- BaCoV2O8 (P-3): r2SCAN+U bulk modulus 46 GPa
- CuCrTiS4 (No. 10): HSE06 theoretical least direct gap 0.46 eV
- HfN (No. 194): r²SCAN interband ε2 (0.5 eV) 6.2, interband ε2 (0.75 eV) 6.5, interband ε2 (1 eV) 5.1, interband ε2 (1.25 eV) 5.0, interband ε2 (1.5 eV) 4.5, interband ε2 (2 eV) 4.0
- Mg2Rh4GaGe (No. 123): r²SCAN volume 13.8 Å³ per atom